{"formula": "low-density amorphous InGaZnO4 (5.53 g/cm³)", "case": "Zn atom (neighbours O at 1.89, 2.00 and 2.00 Å; H at 1.66 Å; nearest metal Zn at 2.79 Å; 1.66 Å from the defect) at two interstitial H from a split H2 (charge 0; as one H on metal and a hydroxyl; the metals nearest to either H are Zn at 1.7 Å, Zn at 1.7 Å, Zn at 2.3 Å, Ga at 2.4 Å and Ga at 2.6 Å)", "xc": "LAK ΔSCF on r2SCAN geometries", "remark": "not checked against measurements; a learned potential made the glass", "Zn 2p XPS binding energy shift vs. the mean over Zn atoms in the defect-free film [eV]": -0.13}